Simulation summary

According to r2SCAN meta-GGA, calcium cobalt arsenide (Ca2Co12As7) (space group P-6) has an elastic constant (C11) of 263 GPa, an elastic constant (C12) of 106 GPa, an elastic constant (C13) of 87.4 GPa, an elastic constant (C33) of 226 GPa and an elastic constant (C44) of 83.6 GPa.
At the r2SCAN meta-GGA level, the Sc-Rh compound Sc4Rh (space group I4/m) shows an elastic constant (C11) of 99.7 GPa, an elastic constant (C12) of 46.2 GPa, an elastic constant (C13) of 52.0 GPa, an elastic constant (C33) of 132 GPa, an elastic constant (C44) of 39.9 GPa and an elastic constant (C66) of 27.3 GPa.
According to r2SCAN+rVV10, C8H10Cl2N6Zn (space group C2/c) has an elastic constant (C44) of 2.1 GPa, an elastic constant (C55) of 10.1 GPa, an elastic constant (C66) of 0.0 GPa, an elastic constant (C15) of -1.0 GPa, an elastic constant (C25) of -3.9 GPa and an elastic constant (C35) of 4.0 GPa.
At the r2SCAN meta-GGA level, Ba5ZrN4F2 (space group Amm2) shows an elastic constant (C44) of 14.8 GPa, an elastic constant (C55) of 18.4 GPa and an elastic constant (C66) of 19.7 GPa.
At the r2SCAN meta-GGA level, the Ca-Au-In compound Ca2Au2In (space group Immm) shows an elastic constant (C11) of 95.8 GPa, an elastic constant (C12) of 67.3 GPa, an elastic constant (C13) of 48.2 GPa, an elastic constant (C22) of 88.4 GPa, an elastic constant (C23) of 35.3 GPa and an elastic constant (C33) of 70.1 GPa.
At the r2SCAN meta-GGA level, Fe5Si3 (space group Cmmm) shows an elastic constant (C44) of 136 GPa, an elastic constant (C55) of 179 GPa and an elastic constant (C66) of 174 GPa.
According to r2SCAN meta-GGA, the Ti-Zn-In compound Ti3ZnIn (space group C2/m) has an elastic constant (C46) of 41.2 GPa.
At the r2SCAN+rVV10 level, C15H26O3S (space group P1) shows an elastic constant (C45) of -2.2 GPa, an elastic constant (C46) of -1.1 GPa and an elastic constant (C56) of -1.2 GPa.
According to r2SCAN+rVV10, C12H28N6NiS2 (space group P-1) has an elastic constant (C44) of 4.7 GPa, an elastic constant (C55) of 6.3 GPa, an elastic constant (C66) of 7.8 GPa, an elastic constant (C14) of 0.2 GPa, an elastic constant (C15) of -1.0 GPa and an elastic constant (C16) of 2.3 GPa.
According to r2SCAN meta-GGA, Ti2CrIr2AuAl2 (space group P-4m2) has an elastic constant (C11) of 296 GPa, an elastic constant (C12) of 94.5 GPa, an elastic constant (C13) of 171 GPa, an elastic constant (C33) of 250 GPa, an elastic constant (C44) of 117 GPa and an elastic constant (C66) of 51.0 GPa.
At the r2SCAN meta-GGA level, Ba2MgRhO6 (space group Fm-3m) shows an elastic constant (C11) of 217 GPa, an elastic constant (C12) of 86.5 GPa and an elastic constant (C44) of 88.2 GPa.
According to r2SCAN meta-GGA, CaPdGe (space group Imm2) has an elastic constant (C11) of 153 GPa, an elastic constant (C12) of 46.0 GPa, an elastic constant (C13) of 84.1 GPa, an elastic constant (C22) of 122 GPa, an elastic constant (C23) of 46.5 GPa and an elastic constant (C33) of 135 GPa.
At the r2SCAN meta-GGA level, Cu6GaAl (space group P-6m2) shows an elastic constant (C11) of 217 GPa, an elastic constant (C12) of 136 GPa, an elastic constant (C13) of 93.4 GPa, an elastic constant (C33) of 273 GPa and an elastic constant (C44) of 53.7 GPa.
According to r2SCAN meta-GGA, bismuth oxide (Bi3O5) (space group P-1) has an elastic constant (C45) of 4.0 GPa, an elastic constant (C46) of 2.4 GPa and an elastic constant (C56) of 8.2 GPa.
At the r2SCAN meta-GGA level, LaAl3Si (space group I4mm) shows an elastic constant (C11) of 113 GPa, an elastic constant (C12) of 58.7 GPa, an elastic constant (C13) of 60.4 GPa, an elastic constant (C33) of 133 GPa, an elastic constant (C44) of 29.8 GPa and an elastic constant (C66) of 48.8 GPa.
At the r2SCAN+U level, ZnMnSi2O6 (space group C2/c) shows an elastic constant (C44) of 68.1 GPa, an elastic constant (C55) of 51.7 GPa, an elastic constant (C66) of 59.4 GPa, an elastic constant (C15) of 22.0 GPa, an elastic constant (C25) of 19.0 GPa and an elastic constant (C35) of 23.9 GPa.